1. orthorhombic perovskite NaMgF3(001) on top of tetragonal CuInS2(110): r²SCAN+rVV10 interface separation energy 0.776 J/m^2, shortest distance across the interface 2.21 angstrom, dipole-induced potential shift at the interface -0.870 eV
2. BeTe (beryllium telluride) (space group #216): an estimate of the branch point (r²SCAN) E_BP − E_VBM 0.88 eV